Computed values

Within harmonic transition-state theory on optB88-vdW//rev-vdW-DF2, the reaction Ru(cymene)(chd)* + O* → Ru(cyclo[C(C(CH3)2)CHCHC(CH3)CHCH])(chd)* + OH* on Ru(10-11) (chd: 1,3-cyclohexadiene, cymene: p-cymene) (remark: the same calculation in rev-vdW-DF2 missed its lab check on barriers) is found to have a log10 of the forward rate constant in s⁻¹ (200 °C, per site at unit coverages) of -1.8, a log10 of the forward rate constant in s⁻¹ (300 °C, per site at unit coverages) of 0.7, a log10 of the forward rate constant in s⁻¹ (400 °C, per site at unit coverages) of 2.5 and a log10 of the backward rate constant in s⁻¹ (300 °C, per site at unit coverages) of -19.2.